First-principles data

Task: estimate the PBEsol on rescaled r2SCAN geometries result for a free-standing 1.17 nm thick (110) film of Au (Fm-3m) (8 atomic layers, 300 K, current along [1-10]) (remark: not checked against measurements).
Answer: ballistic conductance per unit width 13.8 G₀/nm, Sharvin conductance per unit area 0.925 ×10¹⁵ S/m², ballistic conductance per unit area normalised by its bulk value 1.01 and conductivity ratio σ/σ_bulk assuming equal, constant relaxation times 0.914

Q: What does r2SCAN give for a free-standing 2.2 nm thick (111) film of Rh (Fm-3m) (10 atomic layers, 300 K, current along [1-21]) (remark: not checked against measurements; magnetic here, unlike the bulk, perhaps spuriously; functionals differ widely on its moments)?
A: The ballistic conductance per unit width is 51.0 G₀/nm, the Sharvin conductance per unit area is 1.80 ×10¹⁵ S/m², the ballistic conductance per unit area normalised by its bulk value is 0.781, the conductivity ratio σ/σ_bulk assuming equal, constant relaxation times is 0.630 and the fraction of the ballistic conductance carried by the more conductive spin channel is 50 %.

Q: What does RPBE on rescaled r2SCAN geometries give for a suspended (111)-oriented film, 2.45 nm in thickness, of CoSi2 (Fm-3m, no. 225) (24 atomic layers, both faces Si-terminated and cut 0.77 Å above the next Co layer, 300 K, current along [1-21]) (remark: not checked against measurements)?
A: The ballistic-limit G/W (chemical potential shift Δμ = -0.2 eV) is 26.0 G₀/nm, the ballistic-limit G/W (chemical potential shift Δμ = -0.1 eV) is 23.8 G₀/nm, the ballistic-limit G/W (chemical potential shift Δμ = +0.1 eV) is 22.9 G₀/nm and the ballistic-limit G/W (chemical potential shift Δμ = +0.2 eV) is 20.4 G₀/nm.

Q: What does RPBE on rescaled r2SCAN geometries give for a suspended (111)-oriented film, 1.15 nm in thickness, of Al (Fm-3m, no. 225) (5 atomic layers, with 7.3 O atoms/nm² adsorbed in an ordered layer on the top face, 300 K, current along [1-21]) (remark: not checked against measurements)?
A: The ballistic conductance per unit width is 13.4 G₀/nm, the Sharvin conductance per unit area is 0.885 ×10¹⁵ S/m², the ballistic conductance per unit area normalised by its bulk value is 0.597, the conductivity ratio σ/σ_bulk assuming equal, constant relaxation times is 0.362 and the G_bal/G_bal,clean along the same crystal direction is 0.643.